Simulation summary

formula  symmetry  measured  functional  result
CaBaTe2  No. 194  -  r2SCAN+rVV10  volumetric mass density 4.84 g/cc; E_compound − E_competing phases 52 meV/atom; E_coh 4.33 eV/atom
TcBeZn6Hg10O18  No. 1  -  r²SCAN  volumetric mass density 8.16 g/cc; E_compound − E_competing phases 218 meV/atom; E_coh 2.94 eV/atom
TcLi47O23N  No. 6  -  r²SCAN  volumetric mass density 2.33 g/cc; E_compound − E_competing phases 179 meV/atom
TiTaVCo3Sn2Bi  Cm  -  r²SCAN  volumetric mass density 9.75 g/cc; E_compound − E_competing phases 79 meV/atom; E_coh 4.66 eV/atom
CdSnS2  R-3m  -  r2SCAN+rVV10  volumetric mass density 5.53 g/cc; E_compound − E_competing phases 85 meV/atom; E_coh 3.31 eV/atom
GeO(OH)2  P21  -  r2SCAN+rVV10  volumetric mass density 4.48 g/cc; E_coh 4.32 eV/atom
half-Heusler RuNbSb  -  -  r²SCAN  volumetric mass density 8.97 g/cc; E_compound − E_competing phases -215 meV/atom; E_coh 5.62 eV/atom
SiTeS  No. 14  -  r2SCAN+D4  volumetric mass density 3.64 g/cc; E_compound − E_competing phases 16 meV/atom
Pd4Se  No. 114  density 10.74 g/cm³ (pycnometry)  HSE  volumetric mass density 10.69 g/cc; E_compound − E_competing phases -29 meV/atom
Sn5GeO12  No. 47  -  r2SCAN+rVV10  volumetric mass density 6.84 g/cc; E_compound − E_competing phases 44 meV/atom; E_coh 4.99 eV/atom
Cs2MnAs2O6  P21  -  r2SCAN+U  volumetric mass density 4.08 g/cc
B2TeF6  No. 4  -  r2SCAN+rVV10  volumetric mass density 2.85 g/cc; E_coh 4.91 eV/atom
V7PtMg32O40  No. 10  -  r2SCAN+U  volumetric mass density 4.27 g/cc; E_compound − E_competing phases 88 meV/atom
NaK2SbO4  No. 13  -  r²SCAN  volumetric mass density 4.03 g/cc; E_compound − E_competing phases 23 meV/atom; E_coh 3.83 eV/atom
Nb2B3Sb  Cmmm  -  r²SCAN  volumetric mass density 6.68 g/cc; E_compound − E_competing phases 91 meV/atom; E_coh 6.26 eV/atom; density of states at the Fermi energy 0.24 per eV per atom
KNaGa2Ti4O12  P21/m  -  r2SCAN+rVV10  volumetric mass density 3.92 g/cc; E_compound − E_competing phases 45 meV/atom
Al2AsP  No. 26  -  r²SCAN  volumetric mass density 3.07 g/cc; E_compound − E_competing phases 9 meV/atom; E_coh 4.04 eV/atom
AuCu11Sr3RbO16  No. 44  -  HSE  volumetric mass density 5.42 g/cc; E_compound − E_competing phases 37 meV/atom
Nb5Ga23BePO48  No. 1  -  r²SCAN  volumetric mass density 5.49 g/cc; E_compound − E_competing phases 56 meV/atom
kotulskite (PdTe)  P63/mmc  density 9.18 g/cm³ (kotulskite, nickeline type), cohesive energy 626 kJ/mol (heats of formation)  r²SCAN  volumetric mass density 8.94 g/cc; E_coh 3.54 eV/atom; density of states at the Fermi energy 0.54 per eV per atom
Al5MnTaSi  No. 123  -  r²SCAN  volumetric mass density 5.67 g/cc; E_compound − E_competing phases 98 meV/atom; E_coh 4.44 eV/atom; density of states at the Fermi energy 0.34 per eV per atom
YScGe3  P63/mmc  -  r²SCAN  volumetric mass density 5.55 g/cc; E_compound − E_competing phases 156 meV/atom; E_coh 4.57 eV/atom; density of states at the Fermi energy 0.39 per eV per atom
MoPb12NaS14  No. 148  -  r2SCAN+rVV10  volumetric mass density 7.14 g/cc; E_compound − E_competing phases 40 meV/atom; E_coh 3.79 eV/atom
TaAsO4  No. 14  -  r²SCAN  volumetric mass density 6.59 g/cc; E_compound − E_competing phases 33 meV/atom; E_coh 6.00 eV/atom
NiGa2O4 (nickel gallium oxide)  No. 11  -  r2SCAN+U  volumetric mass density 6.12 g/cc; E_compound − E_competing phases 49 meV/atom
Na23InC12N24  No. 8  -  r²SCAN  volumetric mass density 2.37 g/cc; E_compound − E_competing phases 24 meV/atom; E_coh 4.43 eV/atom
Ga2Tl2SiSe6  No. 140  -  r2SCAN+rVV10  volumetric mass density 5.84 g/cc; E_compound − E_competing phases -5 meV/atom; E_coh 3.53 eV/atom
GaAlSe3  I41/amd  -  r2SCAN+rVV10  volumetric mass density 4.44 g/cc; E_compound − E_competing phases 26 meV/atom; E_coh 3.79 eV/atom
FeCrO5P  No. 58  -  r2SCAN+U  volumetric mass density 3.72 g/cc; E_compound − E_competing phases 52 meV/atom
Hg3CdIn3Ga3Sn4P14  C2  -  r2SCAN+rVV10  volumetric mass density 5.38 g/cc; E_compound − E_competing phases 30 meV/atom; E_coh 3.20 eV/atom
K2W3S4  Pm-3m  -  r²SCAN  volumetric mass density 6.33 g/cc; E_compound − E_competing phases 145 meV/atom; E_coh 4.91 eV/atom; density of states at the Fermi energy 0.28 per eV per atom
Mo8Si15P  No. 99  -  r²SCAN  volumetric mass density 6.32 g/cc; E_compound − E_competing phases 25 meV/atom; E_coh 5.39 eV/atom; density of states at the Fermi energy 0.15 per eV per atom